DFT results

DFT-PBE run on CdZn2Te3 [I-4m2], (100) surface, 8.8 Å film (remark: doubtful: it includes the strain energy of another functional's geometry) finished: surface energy = 0.20 J/m2
GFN1-xTB (tight binding) run on C3GeSi4 [P-43m], Al-on-Si substitution, 25% Al doping (remark: doubtful: the average over energy may be far from the value at the Fermi level itself, and can even change the other way) finished: density of states within about 0.4 eV of the Fermi level = 0.345 states/eV per atom